{"compound": "the reaction SiF2I* → SiFI* + F* on Si-terminated tetragonal MoSi2(112)", "method": "harmonic transition-state theory on rev-vdW-DF2", "remark": "this method missed its lab check on barriers; only an estimate, as no saddle converged", "log10(k1/s⁻¹), forward step, T = 200 °C": 9.3, "log10(k1/s⁻¹), forward step, T = 300 °C": 9.8, "log10(k1/s⁻¹), forward step, T = 400 °C": 10.2, "300 °C reverse rate constant per site at unit coverages, log10(k/s⁻¹)": 8.3}
{"compound": "4H-SiC (P63mc) at a substitutional Te doping level of 7.6×10²⁰/cm³ (1.56% of Si lattice sites)", "system": "neutral dopant in a periodic supercell, hexagonal site with 4 C neighbors, undoped r2SCAN lattice parameters, 3m site symmetry, without SOC", "method": "HSE06 on r2SCAN geometries", "remark": "not checked against measurements; another form is close in energy, and other methods may prefer it; one dopant per cell can't show mixed charge states", "number of itinerant carriers in the host bands per dopant": 0.00}
{"compound": "the aqueous cleavage of the Hf-O bond of Hf(OH)3-OAl(OH)2(H2O) (a cluster model of doped or mixed HfO2) by water", "system": "3 further explicit waters, in pure water, hydrolysis", "method": "LC-ωPBE-D3(BJ)/SMD//B3LYP-D4", "remark": "this method missed its lab check; the metal has fewer neighbors than in many solids, so may react far more easily than its film; the metal may hold too few waters; ωB97M-V's barriers on metals are below measured ones; forms with a further bridge, which can be much lower, were left out", "ΔG‡(25 °C, largest rise from reactants or any earlier minimum) [kJ/mol]": 62.0, "log10 k (Eyring, per bond, k in s⁻¹, 25 °C, pure water)": 1.9}
{"compound": "electron-impact ion-pair formation from gas-phase LaI2(OH) giving LaI(OH)⁺ and I⁻", "method": "r2SCAN-D4//ωB97X-D3(BJ)", "remark": "not checked against measurements", "thermochemical threshold Eth(0 K) [eV]": 6.35}
{"compound": "GB diffusion of P in the Σ5 (210)[001] symmetric tilt GB of fcc Cu", "method": "GGA-PBEsol", "remark": "the same calculation in r2SCAN missed its lab check", "energy of substitutional P above the most favourable P configuration there [eV]": 0.00, "relative energy of the substitutional P–vacancy pair on Cu sites, referenced to the most stable P state there [eV]": 0.36, "interstitial or interstitialcy P defect energy, with the most stable P state there as zero [eV]": 0.15}
{"compound": "*CH2C(CH)OH → *CH2C(CH)O + *H over Pt(111)", "method": "optB88-vdW//rev-vdW-DF2", "remark": "the same calculation in rev-vdW-DF2 missed its lab check", "Ea from the adsorbed reactant [eV]": 0.84}
{"compound": "amorphous InGaZnO4 of low density (5.53 g/cm³)", "system": "O atom (bonded to 1 In, 1 Ga and 2 Zn; 3.35 Å from the defect) at an O vacancy holding one H (charge +1; as H on metal; the missing O was bonded to 2 In and 1 Zn; nearest metals In at 1.9 Å, In at 2.0 Å, In at 3.2 Å, Zn at 3.4 Å and In at 3.4 Å)", "method": "r²SCAN", "remark": "such values missed their lab check; a learned potential made the glass; includes a lasting rearrangement of the glass; the sign means little, as η is near 1", "¹⁷O quadrupole coupling C_Q (eQV_zz/h) [MHz]": -2.67, "η (EFG)": 0.92}
{"compound": "hydrogen-covered germanium (111) surface", "system": "reaction SnH4(g) + H* → SnH3* + H2(g) (exchange with a surface group; the two bonds swap partners) at a surface Ge atom, surface supercell of 1.25 nm²", "method": "rev-vdW-DF2//r2SCAN+rVV10", "remark": "not checked against measurements; other bonds change too; the product isn't quite the equation's", "reverse barrier from the adsorbed products [eV]": 1.11}
{"compound": "stepwise complex formation equilibrium [WF5(H2O)] + F⁻ ⇌ [WF6]⁻ + H2O in aqueous medium", "method": "r2SCAN-D4/SMD//B3LYP-D4 with 12 explicit outer waters", "remark": "the same calculation in ωB97M-V/SMD missed its lab check; the method's mean absolute error on like measurements is 1.9 log units; a species often fell apart among outer waters", "binding constant expressed as log10 K at 25 °C": 0.3}
{"compound": "gas-phase dissociative ionization e⁻ + NbCl4(SMe) → NbCl3(SMe)⁺ + Cl + 2 e⁻", "method": "r2SCAN-D4//ωB97X-D3(BJ)", "remark": "not checked against measurements", "thermochemical threshold Eth(0 K) [eV]": 10.45}
{"compound": "Σ = 3 (331)/(5 5 11) asymmetrical tilt boundary about [1-10] in silicon with the diamond cubic structure", "method": "GGA-PBEsol", "remark": "from thin grains and few k-points, so it can be tenths of an eV off; the two grains' band edges are offset, which narrows the gap", "calculated band gap [eV]": 0.00}
{"compound": "CH3CH(CH)NCH* on Al/Co-terminated CoAl(110)", "method": "optB88-vdW//rev-vdW-DF2", "remark": "the same calculation in rev-vdW-DF2 missed its lab check", "E_form (ref. CH4(g), NH3(g), H2(g)) [eV]": 3.70}
{"compound": "surface step WHO2Cl* + H* → WO2Cl* + H2* on the (110) face of tungsten", "method": "r2SCAN+rVV10//rev-vdW-DF2", "remark": "this method puts whole depositions too far uphill", "energy change of the surface reaction, each species adsorbed on its own [eV]": 0.59}
{"compound": "alpha-quartz SiO2", "space_group": "P3221", "system": "interstitial Pt, net spin 0 μB at charge +2 and 1 μB at charge +1", "method": "r²SCAN", "remark": "a lower electronic state was found; such barriers missed their lab check, and real ones can be far lower", "classical h⁺ capture barrier (CCD curve crossing, q_initial = +1) [eV]": 0.01, "Marcus barrier height for hole trapping at the defect with charge +1 [eV]": 0.03}
{"compound": "SnF4(001)", "system": "ligand transfer F* + SiHCl(CH3)2 → Cl* + SiHF(CH3)2, which hands Cl to a top Sn atom (originally bonded to 6 F), 1.65 nm² cell", "method": "ωB97M-V//r2SCAN+rVV10", "remark": "r2SCAN+rVV10 missed its lab check on barriers; a higher saddle may lie on the way", "reaction barrier with respect to the adsorbed reactant [eV]": 0.66, "ETS relative to the separated reactants [eV]": 0.24, "reverse barrier from the adsorbed products [eV]": 1.53}
{"compound": "amorphous indium gallium zinc oxide with an atomic ratio of In:Ga:Zn = 1:3:6", "system": "O atom (neighbours Ga at 1.87 Å (which has 4 O), Ga at 1.91 Å (4 O), Ga at 1.91 Å (4 O)), sample 3, generated by quenching, no defect introduced", "method": "r2SCAN ΔSCF", "remark": "not checked against measurements; a learned potential made the glass", "O 1s core-level binding energy shift relative to the O average in the defect-free film [eV]": 0.78}
{"compound": "NH2- and NH-covered beta-phase Si3N4(0001) (6.0 and 6.0 per nm², respectively)", "system": "O atom (in C4H8O; bonded to C, and to Si of the surface) of reacted butanal (turned into C4H10NO (with NH2 from the slab, on Si)), adsorbed at a surface density of 0.67 × 10¹⁴ per cm²", "method": "PBEsol ΔSCF on r2SCAN+rVV10 geometries", "remark": "not checked against measurements; other products may be lower", "core-level O 1s binding-energy shift (relative to O bonded to C in gaseous butanal) [eV]": -2.40}
{"compound": "gas-phase ion-pair formation e⁻ + PCl2(NEtMe) → PCl(NEtMe)⁺ + Cl⁻ + e⁻", "method": "B2GP-PLYP-D3(BJ)//ωB97X-D3(BJ)", "remark": "not checked against measurements", "thermochemical threshold Eth(0 K) [eV]": 6.39}
{"compound": "wurtzite gallium mononitride", "system": "interstitial Ni (Ni_i), charge +1, spin 1/2, about Cs symmetry, nucleus: Ni with 3 N at 1.92 to 1.98 Å and 6 Ga at 2.31 to 2.46 Å, part of the defect and with the most spin", "method": "DD-PBE0 on HSE06 geometries", "Voronoi atomic spin population ρ [electrons]": 0.836}
{"compound": "gas-phase dissociative electron attachment e⁻ + In(allyl)Me2 → InMe2 + allyl⁻", "method": "r2SCAN-D4//ωB97X-D3(BJ)", "remark": "not checked against measurements", "thermochemical threshold Eth(0 K) [eV]": 1.46}
{"compound": "gas-phase dissociative electron attachment e⁻ + AlCpMe2 → AlCpMe + CH3⁻", "method": "B2GP-PLYP-D3(BJ)//ωB97X-D3(BJ)", "remark": "not checked against measurements", "thermochemical threshold Eth(0 K) [eV]": 3.28}
{"compound": "the gas-phase dissociative ionization e⁻ + SnMe(OMe)2 → Sn(OMe)2⁺ (rearranged) + CH3 + 2 e⁻", "method": "B2GP-PLYP-D3(BJ)//ωB97X-D3(BJ)", "remark": "not checked against measurements", "thermochemical threshold Eth(0 K) [eV]": 9.00}
{"compound": "amorphous Al2O3 on amorphous InGaZnO4", "system": "O atom (bonded to 4 Al at 1.77 to 2.11 Å; 4.1 Å from the defect's centre; 4.5 Å into the amorphous Al2O3 from the interface) at an O vacancy (charge +2; 0.4 Å into the amorphous Al2O3 from the interface) in a stack", "method": "HSE06 ΔSCF", "remark": "atoms' shifts narrowly missed their lab check; one small model of the interface; includes a wider rearrangement of the stack; atoms move off their sites; the band offset between the layers probably has the wrong sign", "O 1s binding energy shift relative to the average inside the defect-free amorphous InGaZnO4 [eV]": 1.31}
{"compound": "adsorbate-free Co(0001)", "system": "N atom (in C6H18N3Si; bonded to 2 C and Si, and to Co of the surface; one of 2 alike) of reacted SiH(NMe2)3 (split into C6H18N3Si (on Co) and H (on Co)), adsorbed at a surface density of 1.19 × 10¹⁴ per cm²", "method": "r2SCAN ΔSCF on r2SCAN+rVV10 geometries", "remark": "its lab check passed, but had no case like this; other products may be lower", "BE(N 1s) relative to the Fermi edge with single-line experimental calibration [eV]": 398.73}